Computed values

the reaction RhCl2* → RhCl* + Cl* on Al/Rh-terminated RhAl(110) precovered with 7.9 CH per nm², 1.01 nm² cell
functional: harmonic transition-state theory on rev-vdW-DF2
remark: this method missed its lab check on clean surfaces' barriers; the surface itself rearranges; the barrier may be too high, as the path starts above the reactants' lowest state; the saddle has no imaginary mode on a rigid slab; the layer rearranges into a higher form than its reference, and a lower one may exist; the search may have missed a lower arrangement of the layer; the barrier may be too low, as DFT didn't follow the whole path
log10 of the forward rate constant in s⁻¹ (200 °C): -2.9
log10 of the forward rate constant in s⁻¹ (300 °C): -0.2
log10 of the forward rate constant in s⁻¹ (400 °C): 1.7
log10 of the backward rate constant in s⁻¹ (300 °C, per site at unit coverages): 2.4

α-cristobalite SiO2(101) with 4.9 single Si-OH groups per nm², reaction O-GaEt2* + O3 → O-GaEt(OOOEt)* (oxidant's insertion; following O-H* + GaEt3 → O-GaEt2* + C2H6; the grafted Ga is bonded to one O and one OH of the surface), 1.63 nm² cell
functional: rev-vdW-DF2//r2SCAN+rVV10
remark: not checked against measurements
reaction energy (from the separated reactants to the product): -2.96 eV
reaction energy (from the separated reactants to the product, at the best site found): -3.11 eV

hexagonal NbSi2 (P6_222), Fe diffusion by exchange with a vacancy, on Nb's site, paired with a vacancy of Nb
functional: PBEsol on r2SCAN geometries
magnetic moment of Fe (in the lowest state): 0 μB

pristine (0001) facet of Re, ordered monolayer of the phosphonic acid C12H27O3P (R-PO(OH)2 → RPO3H* + ½ H2, R = dodecyl), 5.08 molecules per nm², 1 per cell
functional: BEEF-vdW on rev-vdW-DF2 geometries
remark: not checked against measurements
reaction energy per molecule (from the uncoated surface and the gas, negative if favourable): -2.24 eV
work function of the uncoated surface: 5.23 eV

Nb_i in amorphous Mo2C, relaxed from the largest voids, mean over sites
functional: RPBE on r2SCAN geometries
remark: not checked against measurements; a learned potential made the glass
solution energy (against bulk Nb): 0.53 eV

Cl on O's site in amorphous In-Ga-Zn oxide (In:Ga:Zn = 1:3:2), at an O site originally bonded to Ga at 1.82 Å, Zn at 1.99 Å, Zn at 2.00 Å, Zn at 2.02 Å
functional: DD-PBE0
remark: a learned potential made the glass; not checked against measurements; one site in one model; one of its charges may have a lower form; includes a lasting rearrangement of the glass
transition level below conduction band (+1/-1): 0.17 eV

RuAl/Hf0.5Zr0.5O2/RuAl capacitor (polar Pca2_1 (001) film, (110) electrodes, short-circuited), 8 cation planes thick, ordered alloy, CsCl-type RuAl strained to fit the film, abrupt single-domain model, polarization counted from cubic fluorite, with 1/2 O removed and 1/2 F added for each outermost cation at its top interface, at the top electrode
functional: PBEsol with a finer k-mesh on r2SCAN+rVV10 geometries
remark: the same calculation in r2SCAN+rVV10 missed its lab check; includes any change in the interface's bonding
change in the electron barrier on polarization switching (pointing away from the electrode minus toward it): -0.66 eV

hydroxylated monoclinic HfO2(-111), with 2.3 terminal OH and 2.3 bridging OH per nm², reaction O-Zr(C5H5)(NMe2)2* + H2O → O-Zr(C5H5)(NMe2)(OH)* + HNMe2 (co-reactant's ligand exchange; following O-H* + ZrCp(NMe2)3 → O-Zr(C5H5)(NMe2)2* + HNMe2; the grafted Zr is bonded to two O of the surface), 1.31 nm² cell
functional: HSE06-D3(BJ)//r2SCAN+rVV10
remark: not checked against measurements
adsorption energy before reaction (negative if bound): -1.25 eV
reaction energy (from the separated reactants to the separated products): -0.99 eV
reaction energy (from the separated reactants to the adsorbed products, before desorption): 0.06 eV

amorphous phase of In-Ga-Zn-O with 1:3:6 cation stoichiometry, Ga atom (with a share of the trapped electrons; neighbours O at 1.85, 1.88 and 1.90 Å; nearest metal Zn at 2.38 Å; 2.46 Å from the defect) at an O vacancy holding one H (charge -1; as H on metal; the missing O was bonded to 2 Ga and 1 Zn; nearest metals Ga at 1.7 Å, Zn at 1.9 Å, Ga at 2.5 Å, Zn at 3.2 Å and Ga at 3.3 Å)
functional: r2SCAN
remark: a learned potential made the glass; it may ionize in a larger cell; metals trap two of the electrons, and in HSE06 such forms are almost never as stable as charge +1
gain of s electrons in the atom's sphere (relative to the same atom without the defect): 0.09

GeSe with an amorphous structure, reaction Ge-Se + H2 → Ge-H + H-Se of one molecule with one Ge-Se bond, at one 2.48 Å bond picked for a low transition state, with the attacked Ge bonded to 2 Se and 2 Ge, and the leaving Se to 2 Ge at an angle of 86° to the bond
functional: r2SCAN+rVV10
remark: this method missed its lab check on reaction energies; a learned potential made the glass; other bonds change too
reaction energy (from the free gas and the empty glass, negative if favourable): 0.38 eV

hydroxylated α-Al2O3(0001), with 15.3 bridging OH per nm², then modified (added HF: 0.7 per nm²), recoil ejection of F from the surface, kick along the outward normal to the F atom, which has 2 F-Al bonds to the surface and lies 3.22 Å below the highest atom, 1.37 nm² cell at 0 K
functional: r2SCAN molecular dynamics
remark: not checked against measurements
outward kinetic energy left to the F once it has escaped (estimated after a recoil of 10.11 eV): 0.64 eV
outward kinetic energy left to the F once it has escaped (estimated after a recoil of 11.15 eV): 1.68 eV

the reaction SiH3N(CH3)2* → SiH2N(CH3)2* + H* on Si-terminated C54-TiSi2(111) precovered with 3.7 N(CH3)2 per nm², 1.36 nm² cell
functional: RPBE//rev-vdW-DF2
remark: the layer rearranges into a higher form than its reference, and a lower one may exist; it binds differently on the clean surface
energy of the transition state less that on the clean surface, both relative to the gas: 1.58 eV